## SrZrF6 (Cmme)
r²SCAN+rVV10 results
formation energy: -4.20 eV per atom